Calculated properties

1. SnZnS2 (space group R-3m, rhombohedral), under uniaxial strain of +3% in the [0001] direction: LDA calculated lowest direct bandgap 0.821 eV
2. 2H-SiGe: revTPSS calculated lowest direct bandgap 0.440 eV
3. Na2YTe2F (space group Cmmm, orthorhombic): HSE06@PBE calculated lowest direct bandgap 2.117 eV
4. Hg3Zn3TeS2Se3 (space group P31m, trigonal): HSE06@PBE calculated lowest direct bandgap 0.875 eV
5. BeCd2HgS4 (space group Pmm2, orthorhombic): PBEsol calculated lowest direct bandgap 0.889 eV
6. PbCdSSe (space group R3m, rhombohedral), biaxial ε_∥ = +3%, (11-20) plane: AM05 calculated lowest direct bandgap 1.055 eV
7. Ba2LaNbO6 (space group C2/m, monoclinic), biaxial ε_∥ = +2%, (001) plane: LDA calculated lowest direct bandgap 3.159 eV
8. Ga3P2N (space group Cc, monoclinic): HSE06@PBE calculated lowest direct bandgap 1.976 eV
9. Al4TeSe2S (space group P3m1, trigonal), under uniaxial strain of +0.8% in the [1-100] direction: HSE06@PBE calculated lowest direct bandgap 1.911 eV
10. ScAl3O6 (space group R3, rhombohedral), with the lattice vectors of ScGa3O6: PBEsol calculated lowest direct bandgap 4.420 eV
11. SrZrO3 (space group P4mm, tetragonal), pressure: 3 GPa: GW (G₀W₀@PBE) calculated lowest direct bandgap 5.316 eV
12. ScGe2SbTe5 (space group P3m1, trigonal): r2SCAN0 calculated lowest direct bandgap 1.247 eV